vdW-DF3-opt2 run on AlCuInLiSe₄ (No. 82) finished: mean atomic volume = 23.7 Å³ per atom
HSE run on Ga₆NPSb₄ (No. 21) finished: mean atomic volume = 23.8 Å³ per atom